a shorted capacitor of polar (Pca21) Hf0.5Zr0.5O2 (001) between W(110) electrodes, 8 cation planes thick, ordered alloy, bcc W strained to fit the film, abrupt single-domain model, polarization counted from cubic fluorite, with 1/2 H added for each outermost cation at its top interface, polarized away from the top interface
functional: TASK on r²SCAN+rVV10 geometries
remark: the same calculation in HSE06 missed its lab check
Φn (P pointing away from the interface): 2.18 eV
n-type Schottky barrier with polarisation pointing towards the interface: 2.28 eV
hole Schottky barrier height with polarization pointing away from the interface: 3.16 eV
EF − EV at the interface that the polarisation points towards: 3.07 eV

shorted metal-ferroelectric-metal structure of Pca2_1 Hf0.5Zr0.5O2(001) with Mo(110) as top and bottom electrodes, 8 cation planes thick, ordered alloy, bcc Mo strained to fit the film, abrupt single-domain model, polarization counted from cubic fluorite, with 1 O added for each outermost cation at its top interface, polarized toward the top interface
functional: PBEsol on r²SCAN+rVV10 geometries
remark: the same calculation in HSE06 missed its lab check
Φn (P pointing away from the interface): 1.33 eV
n-type Schottky barrier with polarisation pointing towards the interface: 1.32 eV
hole Schottky barrier height with polarization pointing away from the interface: 2.71 eV
EF − EV at the interface that the polarisation points towards: 2.72 eV

a shorted capacitor of polar (Pca21) Hf0.5Zr0.5O2 (001) between Ti-ended TiN(111) electrodes, 8 cation planes thick, ordered alloy, rock-salt TiN strained to fit the film, abrupt single-domain model, polarization counted from cubic fluorite, with 1/2 O removed for each outermost cation at its top interface, polarized toward the top interface
functional: PBEsol on r²SCAN+rVV10 geometries
remark: the same calculation in HSE06 missed its lab check; the film became distorted at an interface
Φn (P pointing away from the interface): 0.71 eV
n-type Schottky barrier with polarisation pointing towards the interface: 0.53 eV
hole Schottky barrier height with polarization pointing away from the interface: 3.31 eV
EF − EV at the interface that the polarisation points towards: 3.49 eV

short-circuited Pt(001)/PbTiO3(001)/Pt(001) capacitor with a tetragonal P4mm film, single-domain PbO-terminated slab at -2% biaxial misfit strain, 17 cation layers thick, fcc Pt constrained to the slab's in-plane lattice, abrupt contacts
functional: r²SCAN+rVV10
remark: the same calculation in HSE06 missed its lab check
Φn (P pointing away from the interface): 1.55 eV
n-type Schottky barrier with polarisation pointing towards the interface: 0.90 eV
hole Schottky barrier height with polarization pointing away from the interface: 0.53 eV
EF − EV at the interface that the polarisation points towards: 1.18 eV